Calculated properties

Q: What does optB86b-vdW give for hexagonal CuCsSe in P6_3/mmc?
A: The enthalpy of formation is -0.71 eV/atom.

Task: estimate the r2SCAN result for hexagonal GaNiSc in P6_3/mmc.
Answer: volumetric mass density 6.18 g/cm3, ΔE vs. competing phases 25 meV/atom, cohesive energy of the solid 4.49 eV/atom and electronic DOS g(EF) 0.48 per eV per atom

Q: What does r2SCAN give for RhGa3 in P42/mnm?
A: The volumetric mass density is 7.50 g/cm3, the ΔE vs. competing phases is 16 meV/atom, the cohesive energy of the solid is 3.92 eV/atom and the electronic DOS g(EF) is 0.15 per eV per atom.

Q: What does r2SCAN+rVV10 give for CsTaS3 in P63/mmc?
A: The average volume per atom is 27.0 Å^3/atom.

Task: estimate the PBE result for cubic rhenium trioxide in Fd-3m.
Answer: modulus of elasticity in shear 95 GPa and elastic modulus 228 GPa
When ReO3 (cubic, Pm-3m) is measured, the shear modulus is 125.76 GPa (293 K, Hill average from single-crystal elastic constants, resonance).

Task: estimate the r2SCAN+rVV10 result for BeNiCl in P4/nmm (remark: the magnetic order is undecided).
Answer: magnetic moment per atom 0.08 μB per atom

Q: What does an optimally tuned hybrid with spin-orbit coupling give for tetragonal lutetium arsenate in I4_1/a?
A: The theoretical energy band gap is 7.01 eV.

Q: What does r2SCAN give for tetragonal OsScBa2O6 in I4/mmm?
A: The volumetric mass density is 7.41 g/cm3 and the cohesive energy of the solid is 6.11 eV/atom.

Q: What does PBE0 give for hexagonal Pb2BaF6 in P-62m?
A: The theoretical minimum direct energy gap is 5.51 eV, the theoretical Eg (with SOC) is 4.89 eV, the volumetric mass density is 7.42 g/cm3 and the ΔE vs. competing phases is 50 meV/atom.

Q: What does r2SCAN give for K2Pt3Au in Cmcm?
A: The enthalpy of formation is -0.21 eV/atom.

Q: What does r2SCAN give for trigonal Mn2ZrC2 in P-3m1?
A: The volumetric mass density is 6.87 g/cm3, the ΔE vs. competing phases is 80 meV/atom, the cohesive energy of the solid is 5.84 eV/atom and the electronic DOS g(EF) is 0.37 per eV per atom.

Q: What does r2SCAN+rVV10 give for orthorhombic lithium aluminum disulfide in Pna2_1?
A: The magnetic moment per atom is 0.00 μB per atom.